Calculated properties

1. Fe7TaSe16 (space group R-3): r²SCAN cohesive energy 3.61 eV/atom